Computed values

According to r2SCAN+rVV10, a 0°-aligned MoSe<sub>2</sub> homobilayer with a lateral offset midway between those of AbA BcB and AbA CaC stacking (at 4 GPa vertical pressure, sites listed from the bottom up, capitals for anions) (remark: not checked against measurements) has a generalised stacking-fault enthalpy measured from the AbA BcB registry of 38.86 meV per unit cell and an interlayer gap Δz between the interfacial atomic planes of 2.991 angstrom.